When Sc5Sb4Te (Immm) is calculated with r2SCAN+rVV10 (remark: metallic, and in good metals electrons carry most of the heat), the bulk over shear modulus is 1.64, the longitudinal sound speed is 4.86 km/s, the transverse sound speed is 2.82 km/s, the mean sound speed is 3.12 km/s, the Debye temperature is 318 K and the minimum lattice thermal conductivity is 0.68 W/(m K).
When ZrNi4Rh (F-43m) is calculated with r²SCAN (remark: metallic, and in good metals electrons carry most of the heat), the bulk over shear modulus is 2.01, the longitudinal sound speed is 6.08 km/s, the transverse sound speed is 3.32 km/s, the mean sound speed is 3.70 km/s, the Debye temperature is 474 K and the minimum lattice thermal conductivity is 1.3 W/(m K).
We ran r²SCAN on Ti4InC2Bi (P-6m2) (remark: metallic, and in good metals electrons carry most of the heat) and found that its bulk over shear modulus is 1.58, its longitudinal sound speed is 5.75 km/s, its transverse sound speed is 3.36 km/s, its mean sound speed is 3.73 km/s, its Debye temperature is 446 K and its minimum lattice thermal conductivity is 1.1 W/(m K).
We ran r²SCAN on Na2C3O2 (C2/c) and found that its bulk over shear modulus is 2.25, its longitudinal sound speed is 5.43 km/s, its transverse sound speed is 2.87 km/s, its mean sound speed is 3.21 km/s, its Debye temperature is 403 K and its minimum lattice thermal conductivity is 1.1 W/(m K).